{"compound": "Gd2YbTlN", "space_group": "P4/mmm", "method": "r2SCAN", "shear elastic modulus [GPa]": 61.5, "modulus of elasticity in tension [GPa]": 148}
{"compound": "nitratine (sodium nitrate)", "space_group": "No. 167", "measured": "shear modulus 12 GPa (nitratine, single crystal, 298 K, isotropic average)", "method": "r²SCAN+rVV10", "shear elastic modulus [GPa]": 17, "modulus of elasticity in tension [GPa]": 44}
{"compound": "ScMo₂B₄", "space_group": "No. 71", "method": "r2SCAN", "shear elastic modulus [GPa]": 225, "modulus of elasticity in tension [GPa]": 529}
{"compound": "CsOsF6", "space_group": "R-3", "method": "r2SCAN", "shear elastic modulus [GPa]": 7, "modulus of elasticity in tension [GPa]": 17}
{"compound": "Ca₂Pd₂Ge", "space_group": "No. 43", "method": "r2SCAN", "shear elastic modulus [GPa]": 26, "modulus of elasticity in tension [GPa]": 69}
{"compound": "Eu₂CoO₄", "space_group": "No. 139", "method": "r²SCAN+rVV10", "shear elastic modulus [GPa]": 103, "modulus of elasticity in tension [GPa]": 259}
{"compound": "YOsSi", "space_group": "No. 62", "method": "r2SCAN", "shear elastic modulus [GPa]": 61, "modulus of elasticity in tension [GPa]": 162}
{"compound": "RhAgCd₂H₂", "space_group": "No. 123", "method": "r2SCAN", "shear elastic modulus [GPa]": 35, "modulus of elasticity in tension [GPa]": 95}
{"compound": "LaPdGa₂", "space_group": "No. 63", "method": "r2SCAN", "shear elastic modulus [GPa]": 22, "modulus of elasticity in tension [GPa]": 59}
{"compound": "Li₂EuBe₂Ge₂", "space_group": "No. 194", "method": "r²SCAN+rVV10", "shear elastic modulus [GPa]": 52.6, "modulus of elasticity in tension [GPa]": 120}
{"compound": "ThOs2", "space_group": "Fd-3m", "method": "r2SCAN", "shear elastic modulus [GPa]": 29, "modulus of elasticity in tension [GPa]": 83}
{"compound": "Mg₂TiO₃(TeO₃)", "space_group": "No. 148", "method": "r²SCAN+rVV10", "shear elastic modulus [GPa]": 41, "modulus of elasticity in tension [GPa]": 101}
{"compound": "LaEuMg", "space_group": "No. 107", "method": "PBE", "shear elastic modulus [GPa]": 17, "modulus of elasticity in tension [GPa]": 41}
{"compound": "CsP₂O₄N", "space_group": "No. 31", "method": "r2SCAN", "shear elastic modulus [GPa]": 17, "modulus of elasticity in tension [GPa]": 42}
{"compound": "Tl₂PbO₂", "space_group": "No. 62", "method": "r²SCAN+rVV10", "shear elastic modulus [GPa]": 15, "modulus of elasticity in tension [GPa]": 39}
{"compound": "Cr2N", "space_group": "Pnnm", "system": "no spin", "measured": "Cr2N (hexagonal, P-31m): Young's modulus 313.8 GPa", "method": "PBE", "shear elastic modulus [GPa]": 138, "modulus of elasticity in tension [GPa]": 357}